Calculated properties

With r2SCAN+rVV10, we obtain for a freestanding (011)-oriented HfO2 thin film 8 cation layers thick, cut from the ferroelectric orthorhombic Pca2_1 phase (polar axis c, with 3 × (O replaced by 2 F) on each face per 37 Å² cell) (remark: not checked against measurements) an average bond length d_avg in cation layer 1 counted from the face on the positive side of the polarization of 2.040 Å, an average bond length d_avg in cation layer 2 counted from the face on the positive side of the polarization of 2.139 Å, an average bond length d_avg in cation layer 3 counted from the face on the positive side of the polarization of 2.115 Å, an average bond length d_avg in cation layer 4 counted from the face on the positive side of the polarization of 2.119 Å, an average bond length d_avg in cation layer 5 counted from the face on the positive side of the polarization of 2.115 Å and an average bond length d_avg in cation layer 6 counted from the face on the positive side of the polarization of 2.119 Å.
With r2SCAN+rVV10, we obtain for a freestanding (011)-oriented Hf0.5Zr0.5O2 thin film 12 cation layers thick, cut from the ferroelectric orthorhombic Pca2_1 phase (polar axis c, Hf and Zr in alternate planes, 1×2 cell, with 1 × (O²⁻ added on the positive face and O²⁻ taken off on the negative face) per 75 Å² cell) (remark: not checked against measurements) an average bond length d_avg in cation layer 1 counted from the face on the positive side of the polarization of 2.076 Å, an average bond length d_avg in cation layer 2 counted from the face on the positive side of the polarization of 2.151 Å, an average bond length d_avg in cation layer 3 counted from the face on the positive side of the polarization of 2.152 Å, an average bond length d_avg in cation layer 4 counted from the face on the positive side of the polarization of 2.144 Å, an average bond length d_avg in cation layer 5 counted from the face on the positive side of the polarization of 2.140 Å and an average bond length d_avg in cation layer 6 counted from the face on the positive side of the polarization of 2.140 Å.